DFT results

Crystal; Space group; Case; Method; Remark; Defect formation energy with E_F halfway between the VBM and CBM [eV]
InSiTe₃; C2/m, monoclinic; arsenic substitutional on tellurium, 8j position, fractional coordinates 0.24, 0.17, 0.74, at the defect's most favourable allowed chemical potentials; r2SCAN+rVV10 with HSE06 band edges; -; 0.85
BiAl₂Se₄; P4/nnc, tetragonal; phosphorus substitutional on selenium, growth conditions most conducive to defect formation; r2SCAN+rVV10 with HSE06 band edges; further charges may be stable; 0.78
CuGa3As2Te2; P-4m2; Eu on Cu's site, in the growth that favours it most; r2SCAN+rVV10 with HSE06 band edges; further charges may be stable; 2.34
SrGa₂O₄ (strontium gallate); P2₁/c, monoclinic; terbium substitutional on strontium, crystallographic site 4e at (0.2, 0.15, 0.2), synthesis conditions most favoring the defect; r2SCAN with HSE06 band edges; further charges may be stable; -0.44